Within PBEsol, monoclinic Y4TeSe3F4 (Cm) (remark: doubtful) is found to have a mean electronic relative permittivity of 6.384 and a long-wavelength refractive index (mean over directions) of 2.527.

Within r2SCAN, Li2SnPbBr6 (Pm) is found to have a mean electronic relative permittivity of 3.770 and a long-wavelength refractive index (mean over directions) of 1.942.